Computed values

We ran ωB97M-V//ωB97X-D3(BJ) on gaseous CuOI (remark: the singlet is spin-contaminated, so the true gap may be twice this) and found that its singlet energy relative to the triplet is 36.1 kJ mol⁻¹.

When gaseous RuH2Cl2 is calculated with r²SCAN-D4//ωB97X-D3(BJ) (remark: the singlet is spin-contaminated, so the true gap may be twice this), the singlet energy relative to the triplet is 34.7 kJ mol⁻¹.

When gaseous Ni(N(CH3)2)(tmeda)Cl (tmeda: tetramethylethylenediamine) is calculated with r²SCAN-D4//ωB97X-D3(BJ), the singlet energy relative to the triplet is -0.2 kJ mol⁻¹.

When gaseous Mo(CH3O)3Cl is calculated with r²SCAN-D4//ωB97X-D3(BJ) (remark: the singlet is spin-contaminated, so the true gap may be twice this), the singlet energy relative to the triplet is 43.2 kJ mol⁻¹.

When gaseous Re(CH3CH(CH3)O)Cl4 is calculated with PW6B95-D3(BJ)//ωB97X-D3(BJ) (remark: the singlet is spin-contaminated, so the true gap may be twice this; strong spin-orbit coupling is left out), the singlet energy relative to the triplet is 26.5 kJ mol⁻¹.

We ran PBE0-D3(BJ)//ωB97X-D3(BJ) on gaseous Mo(CH3CH2O)Cl3 (remark: the singlet is spin-contaminated, so the true gap may be twice this) and found that its singlet energy relative to the triplet is 34.6 kJ mol⁻¹.

We ran ωB97M-V//ωB97X-D3(BJ) on gaseous Mo(OH)4 (remark: the singlet is spin-contaminated, so the true gap may be twice this) and found that its singlet energy relative to the triplet is 25.8 kJ mol⁻¹.